* (100)-oriented ScCaSb surface (No. 139), 8.9 Å film: r²SCAN nearest-neighbor distance averaged over all atoms 3.085 Å, slab thickness between the outermost nuclei 6.975 Å, shortest interatomic contact 3.006 Å
* Lu2SiGeO7 (No. 8): r²SCAN Voigt–Reuss–Hill shear modulus 60.77 GPa, modulus of elasticity (Hill average) 160.5 GPa, E_mix (ref. Lu2Si2O7 and Lu2Ge2O7, both C2/m) 6.231 meV per atom, Poisson's ratio (Voigt–Reuss–Hill average) 0.320, longitudinal acoustic velocity (polycrystalline average) 5.963 km/s, vt (polycrystal) 3.066 km/s
* ZnCu3Ca2 (No. 194): WC (remark: doubtful: it includes the strain energy of another functional's geometry) E_form -0.14 eV per atom
* (10-10)-oriented Fe3CrSb4 surface (No. 164), 3.4 Å film: PBEsol+DMFT highest long-lived on-site d-electron moment in the paramagnetic (PM) phase 4.240 Bohr magnetons, largest unscreened (instantaneous) d-shell local moment 4.332 Bohr magnetons
* (100)-oriented AuAgK2S2 surface (No. 12), 12.1 Å film: HSE03 VBM depth below vacuum 4.45 eV
* ZnPdZrMg (No. 216), neutral vacant Mg site (VMg), 32-atom cell: HSE electronic density of states near the Fermi level (within about 0.4 eV) 0.417 states/eV per atom
* AlCr8Zr3 (No. 156), W on the Zr site (WZr) (next to 12 Cr and 4 Zr), 1 in 9: r²SCAN lattice parameter a 4.961 Å, unit cell dimension c 8.000 Å, average distance from the impurity site to the 16 nearest atoms 2.914 Å, relative change in volume per atom -1.253 %
* RhTi2 (No. 139), Ru on the Rh site (RuRh), 1 in 9: HSE electronic density of states near the Fermi level (within about 0.4 eV) 0.394 states/eV per atom
* platinum sesquisulfide (No. 166): r²SCAN electronic density of states near the Fermi level (within about 0.4 eV) 0.226 states/eV per atom
* TiW2HfSi4 (No. 6), Ga on the Si site (GaSi) (site 1 of 4), 1 in 16: GGA-PBEsol electronic density of states near the Fermi level (within about 0.4 eV) 0.505 states/eV per atom
* AlInO3 (No. 161): r2SCAN+D3(BJ)-ATM (remark: doubtful: it includes the strain energy of another functional's geometry) E_form -2.56 eV per atom
* (100)-oriented orthorhombic lanthanum yttrium oxide surface (No. 62), 12.1 Å film: HSE electron affinity 1.68 eV
* InSn2 (I4/mmm): TM E_form -0.06 eV per atom
* FeMnCaSi2 (No. 119): PBEsol+DMFT highest long-lived on-site d-electron moment in the paramagnetic (PM) phase 2.275 Bohr magnetons, largest unscreened (instantaneous) d-shell local moment 2.786 Bohr magnetons
* Na2PbCdCl6 (R3): r2SCANh calculated largest Eg near the Fermi energy 4.622 eV, calculated energy separation between the highest filled and lowest empty states 4.622 eV
* Mn2Pt6Ni (Fmmm), (001) surface, 5.8 Å film: HSE (remark: not the ground state) electronic density of states near the Fermi level (within about 0.2 eV) 0.451 states/eV per atom, electron spin polarization in an energy window around EF -3.43 %, maximum spin magnetic moment on a single atom 4.420 Bohr magnetons
* Ba2MgSn6 (P-3m1), (11-20) surface, 13.9 Å film: GGA-PBEsol electron work function 3.88 eV
* (11-20)-oriented LuLi2KSb2 surface (No. 164), 9.2 Å film: HSE surface formation energy 0.47 J m-2
* Ba2SrNBi (No. 123), neutral vacant Sr site (VSr), 30-atom cell: r²SCAN (remark: doubtful) net spin magnetization integrated over the cell 0.500 Bohr magnetons, maximum spin magnetic moment on a single atom 0.253 Bohr magnetons
* Ru2W (No. 15), Hf on the W site (HfW), 1 in 16: HSE electronic density of states near the Fermi level (within about 0.4 eV) 0.561 states/eV per atom
* Ir5Ta (No. 65): r²SCAN electronic density of states near the Fermi level (within about 0.4 eV) 0.641 states/eV per atom
* Fe4Co4Pt (Imm2): PET-OMat-S (machine-learned potential) E_form -0.01 eV per atom
* CsGaH4 (Pnma), (100) surface, 14.8 Å film: vdW-DF-cx VBM depth below vacuum 5.88 eV
* (10-10)-oriented Cu4Ti3Si2 surface (No. 189), 5.2 Å film: HSE electron work function 3.64 eV